* CsYCdBr6 (#149): HSE06 theoretical band gap 4.6 eV
* CsRbV2N4 (#216): HSE06 theoretical band gap 1.2 eV
* ordered AgBr0.5Cl1.5 (#6), ultrathin sheet, number of layers: 5: HSE06+D3(BJ) theoretical band gap 0.0 eV
* HfZrTi2Fe4Ir4Ga4 (#121): EV93 theoretical band gap 0.0 eV
* Li2BaSrBi2 (#12): LDA theoretical band gap 0.5 eV
* Ti2TaGe (#123), (110) face, 9.4 Å thick: MGGAC theoretical band gap 0.0 eV
* ordered Na0.8Li0.2I (#71), (010) face, 12.7 Å thick: PBEsol theoretical band gap 3.8 eV
* Ga4AlP4Sb (#8), (010) face, 3.9 Å thick: r2SCAN theoretical band gap 2.1 eV
* Sc5Co4Cu (#123): HSE06 theoretical band gap 0.0 eV
* LaAsS (Pnma), (010) surface, 9.8 Å film: r2SCAN+D3(BJ)-ATM theoretical band gap 0.0 eV
* ordered In0.5Al0.5S (#12), (110) face, 15.2 Å thick: LDA theoretical band gap 0.2 eV
* Y2GaTe (#63), (001) face, 4.1 Å thick: HISS theoretical band gap 0.0 eV